## NbTaAlScO8 (P2)
rSCAN results
remark: doubtful: it includes the strain energy of another functional's geometry
energy of mixing from Sc2TaNbO8 and Al2TaNbO8 in the P2 structure: 22.69 meV/atom

## Y3AlN4 (P-43m), neutral F interstitial, 32-atom cell, from the pure elements
DFT (r2SCAN) results
formation energy: -4.59 eV

## In2Te5 (Cmc21), sheet, 2 layers
DFT (r2SCAN) results
calculated band gap: 1.12 eV

## Ti2LiO4 (I4_1/amd), neutral V_Ti center, 28 atoms per supercell
GFN1-xTB (tight binding) results
density of states within about 0.4 eV of the Fermi level: 0.001 states/eV per atom

## LaMn2Ge2 (I4/mmm), neutral La vacancy, 25-atom cell
SCAN results
density of states within about 0.4 eV of the Fermi level: 0.670 states/eV per atom
spin polarisation near the Fermi level: -15.51 %
net spin moment of the cell: 34.5 μB
largest spin moment on one atom: 3.529 μB

## In2S3 (R-3m), 2D slab, 2-layer
PBE+D3(BJ) results
ionization potential: 6.68 eV

## WC-type ZrTe, Ti_Zr center, 25% Ti substitution
DFT-PBEsol results
density of states within about 0.4 eV of the Fermi level: 0.337 states/eV per atom

## B19 TiPt (Pmma), (100) surface, 11.6 Å film
DFT (r2SCAN) results
work function: 4.26 eV

## PdSi, thin (001)-oriented layer, thickness ≈ 12 Å, Ge substituted for the outermost Si
DFT (r2SCAN) results
density of states within about 0.2 eV of the Fermi level: 0.364 states/eV per atom

## ordered W0.5Mo0.5N(11-20) surface (P3m1), 4.2-Å-thick slab
DFT (r2SCAN) results
remark: doubtful: it includes the strain energy of another functional's geometry
surface energy: 2.63 J/m²

## L10 FeNi(110) surface, 7.0-Å-thick slab
DFT-PBEsol results
mean distance to the nearest neighbour: 2.429 Å
distance between the film's outermost nuclei: 5.206 Å
shortest distance between two atoms: 2.420 Å

## BaNa4S2Br2 (P4/mmm), neutral H_i center, 36 atoms per supercell
DFT-PBEsol results
largest shift of a host atom: 0.472 Å

## Cd7S5Se2 (R3m), neutral Se-on-S antisite (site 1 of 5), 42-atom cell, from the pure elements
DFT (LDA) results
remark: doubtful: it includes the strain energy of another functional's geometry
formation energy: 0.13 eV

## ordered Ga1.5Al0.5S3(010) surface (Cm), 7.3-Å-thick slab
optB86b-vdW results
remark: doubtful: the cells may differ in a second way, such as a distortion that only some of them made, so their differences needn't come from the stated change
electron affinity: 4.23 eV

## BiSnSbTe4 (C2/m), 2D slab, 2-layer
r2SCAN+rVV10 results
calculated smallest direct gap: 0.614 eV

## quartz (SiO2) (P3_221), (0001) face, 9.2-Å-thick slab
DFT-PBEsol results
remark: doubtful: it includes the strain energy of another functional's geometry
surface energy: 2.35 J/m²
expt.: SiO2 (quartz, P3121): mean surface energy = 0.78 J/m² (powder)